Calculations on the formation of WO$_{2}$(SiClF$_{2}$)Cl from WO$_{2}$Cl$_{2}$ and SiF$_{2}$ via gas-phase insertion with ωB97X-D3(BJ) (remark: a species has a lower, rearranged form) yield a Hirshfeld charge on W in the product of 0.69 e and a Hirshfeld charge on Si in the product of 0.40 e.

Calculations on the gas-phase insertion WOF4 + SiH2 → WO(SiH2F)F3 with ωB97X-D3(BJ) yield a Hirshfeld charge on W in the product of 0.81 e and a Hirshfeld charge on Si in the product of 0.32 e.